Crystal; Case; Functional; Remark; Quadrupole coupling C_Q of ⁶⁷Zn [MHz]
amorphous indium gallium zinc oxide with an atomic ratio of In:Ga:Zn = 2:1:3; "Zn atom (bonded to 4 O; 3.99 Å from the defect) at an O vacancy holding one H (charge -1; as H on metal; the missing O was bonded to 1 In and 2 Zn; nearest metals Zn at 1.2 Å, In at 1.8 Å, Zn at 2.0 Å, Zn at 3.2 Å and Zn at 3.3 Å)"; HSE06 on r2SCAN geometries; "such values missed their lab check; a learned potential made the glass; it may ionize in a larger cell; metals trap two of the electrons, and in HSE06 such forms are almost never as stable as charge +1"; 31.6
gallium zinc oxide (amorphous, 1 Ga per 5 Zn); "Zn atom (bonded to 4 O; 3.73 Å from the defect) at interstitial H (charge -1; as a hydroxyl; nearest metals Ga at 2.4 Å, Zn at 2.6 Å, Zn at 2.7 Å, Zn at 2.8 Å and Zn at 2.8 Å)"; HSE06 on r2SCAN geometries; "such values missed their lab check; a learned potential made the glass; metals trap two of the electrons, and in HSE06 such forms are almost never as stable as charge +1; includes a lasting rearrangement of the glass"; -16.0